{"compound": "4H-CSi", "system": "Cr(Si) defect, 4H polytype, charge -2, spin 2, on the quasi-cubic site of Si, about C3v symmetry, nucleus: Cr with 4 C at 2.05 to 2.07 Å, part of the defect and with the most spin", "method": "hybrid DFT (HSE06)", "remark": "transition-metal guests' couplings missed their lab check; the orbital term is left out, and may be large", "smallest-magnitude principal value of the ⁵³Cr hyperfine tensor [MHz]": 10.0, "second-strongest principal component of the chromium-53 hyperfine interaction [MHz]": 10.0, "largest-magnitude principal value of the ⁵³Cr hyperfine tensor [MHz]": 26.0, "core-polarization correction to the Fermi-contact hyperfine coupling of chromium-53 [MHz]": 45.1}
{"compound": "Si", "system": "Al(Si)–Crᵢ, charge +1, spin 2, about Cs symmetry, nucleus: Cr with 1 Al at 2.48 Å and 9 Si at 2.53 to 2.83 Å, part of the defect and with the most spin", "method": "hybrid DFT (HSE06)", "remark": "transition-metal guests' couplings missed their lab check; the orbital term is left out, and may be large", "smallest-magnitude principal value of the ⁵³Cr hyperfine tensor [MHz]": 11.2, "second-strongest principal component of the chromium-53 hyperfine interaction [MHz]": 20.7, "largest-magnitude principal value of the ⁵³Cr hyperfine tensor [MHz]": 20.8, "core-polarization correction to the Fermi-contact hyperfine coupling of chromium-53 [MHz]": 49.4}
{"compound": "beta-N₄Si₃", "system": "Cr(Si) defect, charge -1, spin 3/2, about Cs symmetry, nucleus: Cr with 4 N at 1.89 to 1.91 Å, part of the defect and with the most spin", "method": "hybrid DFT (HSE06)", "remark": "transition-metal guests' couplings missed their lab check; the orbital term is left out, and may be large", "smallest-magnitude principal value of the ⁵³Cr hyperfine tensor [MHz]": 16.1, "second-strongest principal component of the chromium-53 hyperfine interaction [MHz]": 17.9, "largest-magnitude principal value of the ⁵³Cr hyperfine tensor [MHz]": 33.8, "core-polarization correction to the Fermi-contact hyperfine coupling of chromium-53 [MHz]": 49.8}